Calculated properties

Cs2LiYBr6 (Fm-3m)
functional: r²SCAN+rVV10
mass per unit volume: 4.24 g/cm^3
decomposition energy (negative if stable): -16 meV atom⁻¹
atomization energy per atom: 3.74 eV atom⁻¹
expt.: Cs2LiYBr6 (elpasolite, Fm-3m): density = 4.15 g/cm³ (single crystal, Ce-doped)